With HSE, we obtain for an O vacancy near the interface of amorphous ZrO2 on amorphous SiO2 (5.6 Å into the amorphous ZrO2 from interface 1, at a site bonded to 3 Zr) (remark: one site in one model; shallow levels aren't counted; a lower structure may be missing) a stable charge with the Fermi level at the VBM of amorphous ZrO2 of 2 e and a stable charge with the Fermi level at the CBM of amorphous ZrO2 of 0.00 e. With HISS, we obtain for oxygen vacancy near the a-ZrO2/a-Al2O3 interface (2.0 Å from interface 2 in a-Al2O3, coordinated by 3 Al and 1 Zr) (remark: one site in one model; shallow levels aren't counted; includes a wider rearrangement of the stack; a lower structure may be missing) a stable charge with the Fermi level at the VBM of amorphous ZrO2 of 2 e and a stable charge with the Fermi level at the CBM of amorphous ZrO2 of 0.00 e.